Simulation summary

At the rSCAN level, the neutral H interstitial (H_i) in ordered Si0.5Ge0.5 [#4] (32-atom cell, Ge-rich growth conditions) (remark: doubtful: it includes the strain energy of another functional's geometry) shows a formation energy of 1.62 eV.
At the PET-OMat-S+D3(BJ) (machine-learned potential) level, a neutral Pb-on-Si antisite (site 4 of 4) in PbSi4C5 [R3m] (30-atom cell, from the pure elements) shows a formation energy of 3.95 eV.
According to GGA-PBEsol, a neutral Sb vacancy (V_Sb) in Na3O3Sb [#217] (28-site supercell, all Δμ = 0 relative to the elemental phases) has a formation energy of 8.00 eV.
According to PET-OMat-S (machine-learned potential), a neutral Ga vacancy (site 5 of 6) in Ga6PAs2Sb3 [Pm] (24-atom cell, from the pure elements) has a formation energy of 1.91 eV.
According to r²SCAN, a neutral C vacancy (V_C) (next to 5 Nb and 1 Ta) in C3Nb2Ta [#139] (30-site supercell, all Δμ = 0 relative to the elemental phases) has a formation energy of 0.53 eV.
According to GGA-PBEsol, a neutral Li interstitial in FeAl2O4 [Fd-3m] (28-atom cell, from the pure elements) has a formation energy of 1.04 eV.
At the GGA-PBE level, neutral antisite Hf on the In sublattice (Hf_In) in CHf2In MAX phase [#194] (32-site supercell, all Δμ = 0 relative to the elemental phases) (remark: doubtful: it includes the strain energy of another functional's geometry) shows a formation energy of 1.53 eV.
According to PBE+D3(BJ), neutral antisite Se on the S sublattice (Se_S) (site 1 of 2) in Hf3S4Se2 [#164] (36-site supercell, all Δμ = 0 relative to the elemental phases) has a formation energy of 0.55 eV.